{"compound": "Ba8BiSb3I4", "space_group": "R-3m", "method": "r2SCAN+rVV10", "field gradient Vzz (Bi) [×10²¹ V/m²]": 11.8, "field gradient's asymmetry (Bi)": 0.00, "quadrupole coupling size (Bi) [MHz]": 120, "highest NQR line (Bi) [MHz]": 20.0, "field gradient Vzz (Sb) [×10²¹ V/m²]": 5.16, "field gradient's asymmetry (Sb)": 0.06}
{"compound": "In2GaAlTe4", "space_group": "C2", "method": "r2SCAN+rVV10", "field gradient Vzz (Ga) [×10²¹ V/m²]": -2.00, "field gradient's asymmetry (Ga)": 0.53, "quadrupole coupling size (Ga) [MHz]": 8.26, "highest NQR line (Ga) [MHz]": 4.32, "field gradient Vzz (Al) [×10²¹ V/m²]": -0.81, "field gradient's asymmetry (Al)": 0.67}
{"compound": "cubic Sc12Fe6Ga", "space_group": "#204", "method": "DFT (r2SCAN)", "field gradient Vzz (Ga) [×10²¹ V/m²]": 0.00}
{"compound": "rhombohedral Ca2YAl9", "space_group": "#166", "method": "DFT (r2SCAN)", "field gradient Vzz (Ca) [×10²¹ V/m²]": -0.21, "field gradient's asymmetry (Ca)": 0.00, "quadrupole coupling size (Ca) [MHz]": 0.203, "highest NQR line (Ca) [MHz]": 0.044, "field gradient Vzz (Y) [×10²¹ V/m²]": 2.51, "field gradient's asymmetry (Y)": 0.00}
{"compound": "orthorhombic TiVCr", "space_group": "#74", "method": "DFT (r2SCAN)", "field gradient Vzz (Ti) [×10²¹ V/m²]": -0.18, "field gradient's asymmetry (Ti)": 0.38, "quadrupole coupling size (Ti) [MHz]": 1.05, "highest NQR line (Ti) [MHz]": 0.221, "field gradient Vzz (V) [×10²¹ V/m²]": -0.92, "field gradient's asymmetry (V)": 0.66}
{"compound": "tetragonal ordered Hg0.5Cd0.5Se", "space_group": "#115", "method": "r2SCAN+rVV10", "field gradient Vzz (Cd) [×10²¹ V/m²]": 0.50, "field gradient's asymmetry (Cd)": 0.00, "field gradient Vzz (Se) [×10²¹ V/m²]": 5.55, "field gradient's asymmetry (Se)": 0.97}
{"compound": "Nb2CuAs", "space_group": "P21/m", "method": "DFT (r2SCAN)", "field gradient Vzz (Cu) [×10²¹ V/m²]": 2.36, "field gradient's asymmetry (Cu)": 0.60, "quadrupole coupling size (Cu) [MHz]": 12.5, "highest NQR line (Cu) [MHz]": 6.64, "field gradient Vzz (As) [×10²¹ V/m²]": 1.54, "field gradient's asymmetry (As)": 0.79}
{"compound": "Sr3RhCmO6", "space_group": "R-3c", "method": "DFT (r2SCAN)", "field gradient Vzz (O) [×10²¹ V/m²]": 8.22, "field gradient's asymmetry (O)": 0.19, "quadrupole coupling size (O) [MHz]": 5.09, "highest NQR line (O) [MHz]": 1.51}
{"compound": "Sc8CO3S3", "space_group": "R-3m", "method": "DFT (r2SCAN)", "field gradient Vzz (S) [×10²¹ V/m²]": 2.51, "field gradient's asymmetry (S)": 0.97, "quadrupole coupling size (S) [MHz]": 4.22, "highest NQR line (S) [MHz]": 2.42}
{"compound": "monoclinic Cs2Pb2Se3", "space_group": "#15", "method": "r2SCAN+rVV10", "field gradient Vzz (Cs) [×10²¹ V/m²]": 4.81, "field gradient's asymmetry (Cs)": 0.53, "quadrupole coupling size (Cs) [MHz]": 0.399, "highest NQR line (Cs) [MHz]": 0.083, "field gradient Vzz (Pb) [×10²¹ V/m²]": -21.4, "field gradient's asymmetry (Pb)": 0.28}
{"compound": "tetragonal YZnSi", "space_group": "#109", "method": "DFT (r2SCAN)", "field gradient Vzz (Y) [×10²¹ V/m²]": 0.57, "field gradient's asymmetry (Y)": 0.56, "field gradient Vzz (Zn) [×10²¹ V/m²]": 2.79, "field gradient's asymmetry (Zn)": 0.13, "quadrupole coupling size (Zn) [MHz]": 8.22, "highest NQR line (Zn) [MHz]": 2.46}
{"compound": "monoclinic KFeGaF6", "space_group": "#15", "method": "r2SCAN+U", "field gradient Vzz (Ga) [×10²¹ V/m²]": 1.12, "field gradient's asymmetry (Ga)": 0.14, "quadrupole coupling size (Ga) [MHz]": 4.61, "highest NQR line (Ga) [MHz]": 2.31}